Calculated properties

[non-SCC DFTB (tight binding)] stishovite (O2Si) (P42/mnm): energy per atom referenced to the Imma structure = 154.2 meV per atom
[r²SCAN] AlO3Y (R-3c) (remark: doubtful: it includes the strain energy of another functional's geometry): energy per atom referenced to the Imma structure = 1.16 meV per atom